Q: What does MS2 give for KCa2InCl6 in R3 (remark: doubtful: it includes the strain energy of another functional's geometry)?
A: The formation energy per atom is -2.12 eV/atom.

Q: What does vdW-DF-cx give for RhSn2 in Fm-3m?
A: The formation energy per atom is -0.43 eV/atom.

Task: estimate the GGA-PBEsol result for SrLaPd2P2 in P-3m1.
Answer: formation energy per atom -1.21 eV/atom

Q: What does BEEF-vdW give for La2AlSi in Amm2?
A: The formation energy per atom is -0.59 eV/atom.

Q: What does WC give for In3Ga2P2Sb3 in C2 (remark: doubtful: it includes the strain energy of another functional's geometry)?
A: The formation energy per atom is -0.14 eV/atom.

Task: estimate the GGA-PBEsol result for RbKCd2Cl4Br2 in I4/mmm.
Answer: formation energy per atom -1.42 eV/atom

Task: estimate the PET-MAD-S 1.6 (machine-learned potential) result for Mg2HgGe in Fm-3m.
Answer: formation energy per atom -0.14 eV/atom

Q: What does WC give for CdTl4P4S in R3m?
A: The formation energy per atom is 0.07 eV/atom.

Q: What does HSE06 hybrid DFT give for Ba2ScO4 in I4/mmm?
A: The formation energy per atom is -2.72 eV/atom.

Q: What does revTPSS give for Cd4SSeTe2 in P3m1 (remark: doubtful: it includes the strain energy of another functional's geometry)?
A: The formation energy per atom is -0.43 eV/atom.

Task: estimate the r2SCAN meta-GGA result for RuNiGaSi in Pmmm.
Answer: formation energy per atom -0.37 eV/atom

Q: What does MACE-MPA-0 (machine-learned potential) give for TiNbWRu in Pmmm?
A: The formation energy per atom is -0.27 eV/atom.

Q: What does MS-PBEl give for Sc2S in P-3m1?
A: The formation energy per atom is -1.24 eV/atom.

Task: estimate the r²SCAN+SOC result for Zn7STe6 in R-3m (remark: doubtful: it includes the strain energy of another functional's geometry).
Answer: formation energy per atom -0.26 eV/atom

Task: estimate the SOGGA result for Hg3Mg3ZnSe7 in R3 (remark: doubtful: it includes the strain energy of another functional's geometry).
Answer: formation energy per atom -0.64 eV/atom

Q: What does DFT-LDA give for PbMg3SSe3 in Pmm2?
A: The formation energy per atom is -0.95 eV/atom.

Task: estimate the r2SCAN meta-GGA result for In2Ni2Te in P-6m2.
Answer: formation energy per atom 0.02 eV/atom

Task: estimate the r2SCAN meta-GGA result for Nb3TiCN2 in Immm.
Answer: formation energy per atom -1.08 eV/atom

Task: estimate the RPA@r²SCAN result for B27 TiSi.
Answer: formation energy per atom -0.69 eV/atom
Measurements on it find a formation enthalpy of -164.6 kJ/mol, or -0.853 eV/atom (298 K).

Q: What does MACE-MPA-0 (machine-learned potential) give for Ta3NbVN5 in P3m1?
A: The formation energy per atom is -1.04 eV/atom.

Task: estimate the r2SCAN meta-GGA result for WCuAl in Imma.
Answer: formation energy per atom -0.12 eV/atom

Task: estimate the r²SCAN+SOC result for In3Bi2 in P-3m1.
Answer: formation energy per atom 0.03 eV/atom

Task: estimate the optB88-vdW result for CuSc3As2Te2 in P-4m2 (remark: doubtful: it includes the strain energy of another functional's geometry).
Answer: formation energy per atom -0.78 eV/atom

Task: estimate the WC result for La2Fe2O3S2 in I4/mmm (remark: doubtful: it includes the strain energy of another functional's geometry).
Answer: formation energy per atom -2.15 eV/atom

Q: What does r²SCAN+D3(BJ) give for KRbRuSe2Cl4 in I-4m2?
A: The formation energy per atom is -1.09 eV/atom.

Task: estimate the PET-OMat-S (machine-learned potential) result for Sr2BiCl in R-3m.
Answer: formation energy per atom -1.48 eV/atom

Task: estimate the AM05 result for LaPd4In2 in I4/mmm (remark: doubtful: it includes the strain energy of another functional's geometry).
Answer: formation energy per atom -0.68 eV/atom

Task: estimate the r²SCAN+SOC result for YLu3Sb2Se2 in Cm.
Answer: formation energy per atom -1.56 eV/atom

Task: estimate the GGA-PBEsol result for Cs4RbCuO2S in P4/mmm.
Answer: formation energy per atom -1.04 eV/atom

Task: estimate the r2SCAN meta-GGA result for Na2PbZnF6 in Fm-3m.
Answer: formation energy per atom -2.51 eV/atom

Task: estimate the MS2 result for LiNbOsPb in F-43m.
Answer: formation energy per atom -0.04 eV/atom

Q: What does DFT-LDA give for Cs2FeGeTe4 in I-42m?
A: The formation energy per atom is -0.43 eV/atom.